First-principles data

DFT-r2SCAN predicts that Sb substituting for Te (site 1 of 2) in Mg2Cd2SeTe3 in C2 (16.7% Sb) has an a-axis lattice constant of 14.66 Å, a cell parameter along the b axis of 6.260 Å, a lattice parameter c of 6.282 Å, an average of the 4 shortest interatomic distances from the doping site of 2.798 Å and a relative change in volume per atom of -0.185 %.
DFT (LDA) gives D022 TiAl3 in I4/mmm an a-axis lattice constant of 3.784 Å, a lattice parameter c of 8.499 Å, a density ρ of 3.516 g/cm^3, a nearest-neighbor distance averaged over all atoms of 2.676 Å and a separation of the closest pair of atoms of 2.676 Å. When TiAl3 (I4/mmm) is measured, a = 3.85, c = 8.6 Å (TiAl3 type (DO22)) and the density is 3.35 g/cm³.
DFT-PBE predicts that a (0001) thin film of Ag<sub>3</sub>Au (~10 Å thick) has an a-axis lattice constant of 5.858 Å, a nearest-neighbor distance averaged over all atoms of 2.919 Å and a distance between the outermost atomic planes of 7.174 Å.
DFT-r2SCAN gives Ba2TiSnO6 in Amm2 an a-axis lattice constant of 8.082 Å, a cell parameter along the b axis of 5.797 Å and a lattice parameter c of 5.819 Å.